According to r2SCAN, CsMnTiS3 (No. 2) has a magnetic moment of 0.00 Bohr magnetons per atom.

At the r2SCAN level, MoGa (No. 129) shows an absorption cross section per unit volume of a small sphere in water from 400 to 700 nm of 6.1 μm²/μm³ and an absorption cross section per unit volume of a small sphere in water from 700 to 1350 nm of 3.9 μm²/μm³.

According to r2SCAN+rVV10, C16H20N8O8Zn (No. 2) has a shear modulus μ of 8.1 GPa, a tensile modulus of 21.3 GPa, a Poisson's ratio of 0.32, a density of 1.75 g/cc, a B of 15.7 GPa and a universal anisotropy factor AU of 7.4.

At the r2SCAN+rVV10 shifted to the HSE06 gap level, Rb2CdPuS4 (P2/m) shows a long-wavelength refractive index of 2.37, a high-frequency dielectric constant ε∞ of 5.64, an index of refraction at 589 nm of 2.27, a birefringence in the long-wavelength limit of 0.265, an optical birefringence at 589 nm of 0.123 and a direct absorption onset at α = 1 μm⁻¹ of 1.57 eV.

According to r2SCAN+rVV10, Cs4(SH)2Se (No. 139) has an effective mass of holes in the a–b plane of 4.9 m_0.

At the r2SCAN level, B32 LiCd shows a DOS at the Fermi level of 0.31 per eV per atom.

At the r2SCAN+rVV10 level, Tl4Br3F2 (No. 12) shows a plasma frequency of 1.70 eV, a root mean square (RMS) electron velocity on the Fermi surface of 2.70 ×10⁵ m/s, an electrical resistivity times electron MFP of 48.0 ×10⁻¹⁶ Ω m², a min. plasma freq. of 0.63 eV, a maximum plasma frequency of 2.48 eV and a product of resistivity and electron mean free path along the most favourable axis of 24.2 ×10⁻¹⁶ Ω m².

According to r2SCAN+rVV10, Rb2SrSn2S4 (No. 12) has a volume per atom of 29.6 Å^3/atom.

At the r2SCAN level, La2PdSi3 (No. 44) shows a plasma frequency of 3.03 eV, a root mean square (RMS) electron velocity on the Fermi surface of 4.46 ×10⁵ m/s, an electrical resistivity times electron MFP of 26.3 ×10⁻¹⁶ Ω m², a min. plasma freq. of 2.83 eV, a maximum plasma frequency of 3.19 eV and a product of resistivity and electron mean free path along the most favourable axis of 24.4 ×10⁻¹⁶ Ω m².

According to r2SCAN, Mn2Pd9Ga (P4/mmm) has a ρ × λ (worst axis) of 14.7 ×10⁻¹⁶ Ω m² and a charge-current spin polarization Pj of 7 %.

According to r2SCAN+U, Bi2FeGaO6 (No. 1) has an electron effective mass me* at 11° to [1−11] of 0.48 m_0, an electron effective mass me* at 7° to [110] of 0.55 m_0 and an electron effective mass me* at 4° to [10−1] of 0.57 m_0.

According to HSE06, C14H22Cu3O16S2 (P-1) has a largest magnitude of the magnetisation integrated over one Cu-centred atomic sphere of 0.78 Bohr magnetons.

According to r2SCAN+rVV10, TlMnSbSe3 (No. 11) has an electric field gradient (EFG) Vzz at thallium nuclei of 5.68 ×10²¹ V/m², a ηQ(Tl) of 0.69, an electric field gradient (EFG) Vzz at manganese nuclei of 1.23 ×10²¹ V/m², a ηQ(Mn) of 0.47, a magnitude of e²qQ/h at the Mn site of 9.85 MHz and a maximum manganese nuclear quadrupole resonance (NQR) frequency of 2.84 MHz.

According to r2SCAN, Ca2CuAuN (No. 11) has an electric field gradient (EFG) Vzz at copper nuclei of -7.68 ×10²¹ V/m², a ηQ(Cu) of 0.54, a magnitude of e²qQ/h at the Cu site of 40.9 MHz, a maximum copper nuclear quadrupole resonance (NQR) frequency of 21.4 MHz, an electric field gradient (EFG) Vzz at nitrogen nuclei of 2.44 ×10²¹ V/m² and a ηQ(N) of 0.30.

According to r2SCAN shifted to the HSE06 gap, Ca2Sb2O5 (Pnma) has a long-wavelength refractive index of 2.09, a high-frequency dielectric constant ε∞ of 4.36, an index of refraction at 589 nm of 2.22, a birefringence in the long-wavelength limit of 0.189, an optical birefringence at 589 nm of 0.336 and a constringence of 8.9.

According to r2SCAN, AuSiAs (No. 160) has a me* in the ab plane of 0.20 m_0 and a me* along c of 0.17 m_0.